First-principles data

[MACE-MPA-0 (machine-learned potential)] trigonal HgZnTe2 [No. 156]: shear modulus (Hill average) = 16.28 GPa, Young's modulus (Hill average) = 42.88 GPa, elastic constant C11 = 62.08 GPa, elastic constant C12 = 32.18 GPa, elastic constant C13 = 22.88 GPa, elastic constant C33 = 72.19 GPa
[GGA-PBEsol] Fe2Ni5 [R-3m]: bulk modulus = 212 GPa
[MS-PBEl] LiRuO3 [R3c] (remark: doubtful: it includes the strain energy of another functional's geometry): formation energy = -1.19 eV per atom
[HSE] tetragonal RbCuFCl2 [No. 140]: calculated band gap = 0.00 eV
[GGA-PBEsol] hexagonal Ti6ZnBi [No. 187], silver-for-bismuth substitution, 1 in 6: substitution energy = 0.80 eV
[r²SCAN] tetragonal CaFe2Si2 [No. 139]: volume = 15.6 Å³ per atom
[PBEsol+D3(BJ)] GaAl6P4As3 [R3m], neutral Al-on-As antisite (site 1 of 3), 42-atom cell, from the pure elements (remark: doubtful: it includes the strain energy of another functional's geometry): formation energy = 3.73 eV
[DFT-LDA] orthorhombic V3SiC [No. 62], neutral vacant silicon site, 40-atom cell, from the pure elements (remark: doubtful: it includes the strain energy of another functional's geometry): formation energy = 4.06 eV
[HSE] Cd4SSe3 [Pmm2], Cl substituting for S, 1 in 4: calculated widest gap near the Fermi level = 1.422 eV, calculated gap between filled and empty levels = 0.000 eV
[DFT-LDA] monoclinic Y6ZnSe5 (010) surface [No. 12], 12.1 Å film (remark: doubtful: it includes the strain energy of another functional's geometry): surface energy = 1.08 J/m²
[HSE] tetragonal SnGe4SiN8 [No. 82]: calculated widest gap near the Fermi level = 3.260 eV, calculated gap between filled and empty levels = 3.260 eV
[r2SCAN+D3(BJ)-ATM] tetragonal Rb2TiCl4Br2 (100) surface [No. 139], 7.1 Å film: ionization energy = 7.07 eV
[HISS] AlBiS2 [R-3m]: calculated band gap = 0.00 eV
[r²SCAN] monoclinic Sc3Zn4Al2 [No. 12]: shortest distance between two atoms = 2.497 Å
[DD-r2SCANH] trigonal AlSnO3 [No. 162], zinc-for-aluminum substitution, 1 in 6: calculated widest gap near the Fermi level = 3.317 eV, calculated gap between filled and empty levels = 0.000 eV, net spin moment of the cell = 1 μB, largest spin moment on one atom = 0.108 μB
[HSE06+D3] Sr2SnI6 [C2/m], sheet, 1 layer: cleavage energy = 0.10 J/m²
[r²SCAN] cubic Sc4Ru7Ge6 [No. 229]: lattice constant a = 8.110 Å
[r²SCAN] alpha-zinc phosphide [No. 137], titanium-for-zinc substitution (site 1 of 3), 1 in 24: lattice constant a = 8.050 Å, lattice constant c = 11.29 Å, mean distance from the doped site to its 3 nearest neighbours = 2.434 Å, change in volume per atom = 0.040 %
[rVV10] trigonal YGaN2 (11-20) surface [No. 156], 7.0 Å film: electron affinity = 2.62 eV
[MACE-MPA-0 (machine-learned potential)] tetragonal Ta5RhPt4 [No. 123] (remark: without LO-TO splitting): highest zone-center phonon = 175 cm⁻¹
[r2SCAN+rVV10] monoclinic Cd4HgS4Se (010) surface [No. 8], 4.2 Å film: calculated band gap = 2.16 eV
[r²SCAN] CsHS2O7 [P-1], N substituting for O (site 7 of 7), 1 in 28: calculated widest gap near the Fermi level = 4.623 eV, calculated gap between filled and empty levels = 1.724 eV
[GGA-PBEsol] tetragonal ScNi2Cu4 [No. 139]: bulk modulus = 159 GPa
[r²SCAN] K2TiSnO6 [P4mm]: lattice constant a = 3.734 Å, lattice constant c = 11.32 Å